Simulation summary

At the rSCAN level, CsCl-type cobalt monosilicide shows a V/N of 10.7 Å³ per atom.